{"compound": "BiFeO4", "space_group": "I41md", "system": "(100) surface, ending in O over BiFeO2", "method": "r²SCAN", "surface energy [J/m²]": 0.58}
{"compound": "BiCu3S4", "space_group": "I-42m", "system": "(102) surface, ending in S over BiCu3S2", "method": "r²SCAN", "surface energy [J/m²]": 0.28}
{"compound": "Au4Ga", "space_group": "Cmmm", "system": "(110) surface plane, outermost layer Au, subsurface Au and Ga", "method": "r²SCAN", "surface energy [J/m²]": 0.83}
{"compound": "Y4SnTe3", "space_group": "I4/mmm", "system": "(100) surface plane, outermost layer Y4SnTe3, subsurface Y4SnTe3", "method": "r2SCAN+rVV10", "surface energy [J/m²]": 0.65}
{"compound": "YAu", "space_group": "Cmcm", "system": "(001) surface plane, outermost layer YAu, subsurface YAu", "method": "r²SCAN", "surface energy [J/m²]": 1.27}
{"compound": "ScNiRu", "space_group": "Imma", "system": "(101) surface, ending in half a plane of Ni over Sc", "method": "r²SCAN", "surface energy [J/m²]": 2.17}
{"compound": "uranium oxyselenide", "space_group": "P4/nmm", "system": "(113) surface plane, outermost layer Se, subsurface U", "method": "r²SCAN", "surface energy [J/m²]": 0.79}
{"compound": "Cu3Ti-type Cu3Sn", "system": "(010) surface plane, outermost layer half a layer of Cu, subsurface CuSn", "method": "r²SCAN", "surface energy [J/m²]": 1.09}
{"compound": "CaAl2Si2-type BaMg2As2", "system": "(10-10) surface plane, outermost layer half a layer of Ba, subsurface MgAs", "method": "r2SCAN+rVV10", "surface energy [J/m²]": 0.90}
{"compound": "NdCr4Al8", "space_group": "I4/mmm", "system": "(110) surface plane, outermost layer half a layer of Cr, subsurface 2 Al", "method": "r²SCAN", "surface energy [J/m²]": 1.76}
{"compound": "Y3Ti4O12", "space_group": "Pnma", "system": "(100) surface plane, outermost layer 2 O, subsurface Y and O", "method": "r2SCAN+U", "surface energy [J/m²]": 1.22}
{"compound": "Pt8Al21", "space_group": "I41/a", "system": "(101) surface, ending in Al over PtAl2", "method": "r²SCAN", "surface energy [J/m²]": 1.45}